Simulation summary

Calculations on Al8As7Sb (space group #6) with GGA-PBEsol yield a formation energy of -0.38 eV per atom.

With PET-OMat-S (machine-learned potential), we obtain for Ru2VN3 (space group #174) a formation energy of 0.09 eV per atom.